First-principles data

When interstitially dissolved carbon at the asymmetric 22° boundary between (10 -9 -1 7) and (5 -11 6 7) facing planes in hcp ruthenium (site ranked 20 of 101 from the most stable by a learned potential, 0.84 solute atoms per nm²) is calculated with DFT (PBEsol) (remark: not checked against measurements), the segregation energy E_seg, referenced to the lowest-energy site in bulk Ru (negative means segregation is favorable) is -1.33 eV.